Computed values

Calculations on the elementary step cyclo[C(CC)CCC(CH)CHCH]* → cyclo[C(C)CCC(CC)CHCH]* + H* on the Ru(10-15) surface with harmonic transition-state theory on RPBE//rev-vdW-DF2 yield a log10(k_1/s⁻¹), forward step, T = 200 °C of 5.1, a log10(k_1/s⁻¹), forward step, T = 300 °C of 6.6, a log10(k_1/s⁻¹), forward step, T = 400 °C of 7.6 and a base-10 logarithm of the per-site reverse rate constant in s⁻¹ at 300 °C and unit coverages of 7.0.
Calculations on the reaction MoCpCl* → Mo(Cp)* + Cl* on Mo(110) with harmonic transition-state theory on rev-vdW-DF2 (remark: this method missed its lab check on barriers) yield a log10(k_1/s⁻¹), forward step, T = 200 °C of 8.8, a log10(k_1/s⁻¹), forward step, T = 300 °C of 9.6, a log10(k_1/s⁻¹), forward step, T = 400 °C of 10.1 and a base-10 logarithm of the per-site reverse rate constant in s⁻¹ at 300 °C and unit coverages of 10.2.